Calculated properties

| crystal | space group | system | method | remark | result | lab value |
|---|---|---|---|---|---|---|
| Ag7Ni | C2/m | - | r²SCAN+rVV10 | - | V/N 16.1 Å³ per atom | - |
| InPbIO6 | P312 | - | MACE-MPA-0 (machine-learned potential) | - | formation energy -1.09 eV/atom | - |
| Co5CuP | P4/mmm | - | r2SCAN meta-GGA | - | formation energy 0.00 eV/atom | - |
| In6AlGaAs8 | Amm2 | - | MACE-MPA-0 (machine-learned potential) | - | formation energy -0.28 eV/atom | - |
| higher manganese silicide Mn4Si7 | - | +1.6% uniaxial strain parallel to [001] | HISS | - | calculated electronic band gap 1.45 eV | unstrained Mn4Si7 (P-4c2): band gap = 0.6 eV (from intrinsic conduction above 500 C, compositions MnSi1.73 to MnSi1.75) |
| C6H8O4 | P1 | 4 GPa | DFT-LDA | doubtful: the cell's symmetry or starting geometry may have kept it from a lower structure | conduction-band effective mass 2.42 mₑ | - |
| La4O3 | I4/mmm | +0.5% biaxial strain parallel to (001) | optB88-vdW | - | calculated electronic band gap 0.00 eV | - |
| SrTiH4 | R-3m | 6 GPa | DFT (PBEsol) | - | V/N 9.6 Å³ per atom | - |
| Cs2LiGaF6 | Fm-3m | - | PET-MAD-S 1.6 (machine-learned potential) | doubtful: the cell is unstable against strain in DFT | elastic constant C11 32.83 GPa; elastic constant C12 49.14 GPa; elastic constant C44 35.68 GPa | - |
| Ti3Co2Cu | P4/mmm | - | r2SCAN meta-GGA | - | formation energy -0.21 eV/atom | - |
| C18H12N2O2 | C2 | - | HISS | - | calculated direct band gap 4.049 eV | - |
| Sr3LiPd3 | Cmcm | +5.4% [010]/[100] shear strain | DFT (PBEsol) | - | D(E) averaged from about 0.4 eV below to about 0.4 eV above EF 0.423 states/eV per atom; ΔE vs. the undeformed cell 5.271 meV/atom; shear stress 1.274 GPa | - |
| BaLaS2F | P4/nmm | - | rVV10 | - | calculated direct band gap 0.560 eV | - |
| C4H12Br6O4Ta2 | P-1 | -4.5% biaxial strain parallel to (001) | DD-RSH-CAM | - | calculated electronic band gap 4.92 eV | - |
| K6O2ClBr | Cmmm | - | DFT (PBEsol) | - | conduction-band effective mass 0.37 mₑ | - |
| Li2CdSiS2Se2 | Pc | - | DFT-LDA | doubtful: it includes the strain energy of another functional's geometry | relative energy E_rel (reference: Fmm2 ordering) -3.697 meV/atom | - |